- TlFe2Se2(010) (space group Cmcm, orthorhombic), top layer Tl, then Se: DFT (r2SCAN) surface relaxation Δz of the outer Tl atoms (relative to the slab center, outward positive) -0.45 angstrom
- Ti6Al2N(10-11) (space group P-3m1, trigonal), top layer 2 Ti, then TiAl: DFT (r2SCAN) surface relaxation Δz of the outer Ti atoms (relative to the slab center, outward positive) -0.12 angstrom
- Sr4PdO6 (space group R-3c), (11-20) surface, ending in 2 Sr over 2 O: DFT (r2SCAN) surface relaxation Δz of the outer Sr atoms (relative to the slab center, outward positive) -0.21 angstrom
- gamma′-Pt3Al(100), top layer a half-occupied layer of Pt, then PtAl: DFT (r2SCAN) surface relaxation Δz of the outer Pt atoms (relative to the slab center, outward positive) -0.34 angstrom
- TiFe4Sn(100) (space group F-43m, cubic), top layer a half-occupied layer of Sn, then 2 Fe: DFT (r2SCAN) surface relaxation Δz of the outer Sn atoms (relative to the slab center, outward positive) -0.07 angstrom
- Cu2Se3(100) (space group Fdd2, orthorhombic), top layer Cu, then Se: DFT (r2SCAN) surface relaxation Δz of the outer Cu atoms (relative to the slab center, outward positive) -1.83 angstrom
- Cs3CdCl5(110) (space group I4/mcm, tetragonal), top layer a half-occupied layer of Cs2Cl2, then CsCl2: r²SCAN+rVV10 surface relaxation Δz of the outer Cs atoms (relative to the slab center, outward positive) -0.22 angstrom, surface relaxation Δz of the outer Cl atoms (relative to the slab center, outward positive) 0.09 angstrom
- Sc2Cr4Si5 (space group Ibam), (101) surface, ending in Si over Sc: DFT (r2SCAN) surface relaxation Δz of the outer Si atoms (relative to the slab center, outward positive) -0.12 angstrom
- TlDyTe2(01-12) (space group R-3m, rhombohedral), top layer Te, then TlDy: r²SCAN+rVV10 surface relaxation Δz of the outer Te atoms (relative to the slab center, outward positive) 0.01 angstrom
- CaYCuSe3(001) (space group Cmcm, orthorhombic), top layer a half-occupied layer of CaCuSe, then Se: DFT (r2SCAN) surface relaxation Δz of the outer Ca atoms (relative to the slab center, outward positive) -0.84 angstrom, surface relaxation Δz of the outer Se atoms (relative to the slab center, outward positive) 0.10 angstrom, surface relaxation Δz of the outer Cu atoms (relative to the slab center, outward positive) -0.31 angstrom
- Sr2IrO4 (space group I41/acd), (103) surface, ending in SrO (out of Sr2IrO2) over O, SrIrO (out of Sr2IrO2), O, O, Sr2IrO2, O, O, Sr2IrO2 and O: DFT (r2SCAN) surface relaxation Δz of the outer Sr atoms (relative to the slab center, outward positive) -0.09 angstrom, surface relaxation Δz of the outer O atoms (relative to the slab center, outward positive) -0.17 angstrom
- BiTaO4(01-1) (space group P-1, triclinic), top layer O, then O and TaO: DFT (r2SCAN) surface relaxation Δz of the outer O atoms (relative to the slab center, outward positive) -0.59 angstrom